DFT results

Formula; Space group; Theory; Result
Ta4VRu3; Pmmm; DFT-r2SCAN; "electronic density of states N(EF) with SO coupling 0.50 per eV per atom; E_coh with spin-orbit coupling 7.02 eV atom⁻¹"
orthorhombic La3Pt2Zn2Ge4; Immm, #71; DFT-r2SCAN; electronic density of states N(EF) with SO coupling 0.36 per eV per atom
tetragonal Mn2Pt9Ag; P4/mmm, #123; DFT-r2SCAN; electronic density of states N(EF) with SO coupling 0.85 per eV per atom
Ba8Rh2Pt; C2/m; r²SCAN+rVV10; electronic density of states N(EF) with SO coupling 0.68 per eV per atom